Calculated properties

Zr₃Ni (P4/mmm, no. 123) by DFT-r2SCAN -> CIE L* 83, CIE a* 1, yellowness (b*) 8, CIE 1976 a,b chroma 8
Ti₂V₃Mn (R3̄m, no. 166) by DFT-r2SCAN -> CIE L* 83, CIE a* 1, yellowness (b*) 3, CIE 1976 a,b chroma 3
ZrNbSi (Pnma) by DFT-r2SCAN -> CIE L* 77, CIE a* 0.00, yellowness (b*) 4, CIE 1976 a,b chroma 4
Ba2AgIn2 (C2/m) by DFT-r2SCAN -> CIE L* 79, CIE a* 1, yellowness (b*) -2, CIE 1976 a,b chroma 2